Calculations on a vacancy of In next to a vacancy of O in InGaZnO4 (space group P2/m) (Ga and Zn ordered in rows, charge -1, on the O site with 1 Zn at 1.98 Å and 3 In at 2.15 to 2.17 Å and the In site with 6 O at 2.15 to 2.21 Å) with r²SCAN (remark: such values missed their lab check) yield an initial-state O 1s core-level binding energy shift relative to the pristine crystal for an atom 3.6 Å from the defect center of -0.21 eV and an initial-state O 1s core-level binding energy shift relative to the pristine crystal for an atom 3.7 Å from the defect center of -0.13 eV.